Computed values

tetragonal Ca<sub>3</sub>ZrPd<sub>4</sub> (P4/mmm, tetragonal) by vdW-DF3-opt1 -> density of states within about 0.2 eV of the Fermi level 0.457 states/eV per atom
cubic ZrAl<sub>3</sub>(1 1 1) slab, film thickness 11.8 Å by DFT-LDA -> density of states within about 0.2 eV of the Fermi level 0.315 states/eV per atom
cubic VIrAl<sub>2</sub>(1 1 0) slab (Fm-3m, cubic), film thickness 6.4 Å by HLE17 -> density of states within about 0.2 eV of the Fermi level 0.549 states/eV per atom, spin polarisation near the Fermi level 1.45 %, largest spin moment on one atom 2.937 μB
rhombohedral TiMoC(11-20) slab (R3m, rhombohedral), film thickness 9.1 Å by DFT (PBEsol) (remark: doubtful: the cells may differ in a second way, such as a distortion that only some of them made, so their differences needn't come from the stated change) -> density of states within about 0.2 eV of the Fermi level 0.812 states/eV per atom